An O atom (bonded to 1 In and 2 Zn at 1.91 to 2.07 Å) in amorphous multicomponent oxide with In, Ga and Zn cations in a mole ratio of 3:1:2 (undefected host, quenched structure no. 5) was studied in r²SCAN (remark: such values missed their lab check; a learned potential made the glass), where its ¹⁷O QCC (C_Q) equals 4.29 MHz and its electric field gradient asymmetry parameter equals 0.20.